Compound & Space group & Functional & Result \\
\hline
Zr3Ga5 & Cmcm & r²SCAN, with independent particles & Im(ñ) of the film at 193 nm 2.89; 193 nm refractive index (RI) of the film 1.57; thickness for OD 3 at 193 nm 37 nm \\
BaV4O9 & P4/n & r²SCAN+U with the gap of HSE06, with independent particles & Im(ñ) of the film at 193 nm 0.14; 193 nm refractive index (RI) of the film 2.56 \\
tetragonal In8La2Mg & P4/mmm & r²SCAN, with independent particles & Im(ñ) of the film at 193 nm 1.96; 193 nm refractive index (RI) of the film 0.58; thickness for OD 3 at 193 nm 60 nm \\
trigonal Al2MgSi2 & P-3m1 & r²SCAN, with independent particles & Im(ñ) of the film at 193 nm 2.50; 193 nm refractive index (RI) of the film 0.55; thickness for OD 3 at 193 nm 46 nm \\
Cs2S & Pnma & r²SCAN+U+rVV10 with the gap of HSE06, with independent particles & Im(ñ) of the film at 193 nm 0.95; 193 nm refractive index (RI) of the film 1.62 \\
L21 FeRu2Si & - & r²SCAN, with independent particles & Im(ñ) of the film at 193 nm 1.69; 193 nm refractive index (RI) of the film 1.82 \\
trigonal Al2Ga3La3O14Sn & P321 & r²SCAN with the gap of HSE06, with independent particles & Im(ñ) of the film at 193 nm 0.19; 193 nm refractive index (RI) of the film 2.35 \\
trigonal Ba3CaIr2O9 & P-3m1 & r²SCAN, with independent particles & Im(ñ) of the film at 193 nm 0.95; 193 nm refractive index (RI) of the film 2.86 \\